Computed values

Task: estimate the DFT (r2SCAN) result for LiMg2Fe3Te6 in P-31m.
Answer: bulk modulus K 51 GPa

Task: estimate the DFT (r2SCAN) result for Na4Mn2Sc3RhS10 in P3m1.
Answer: bulk modulus K 60 GPa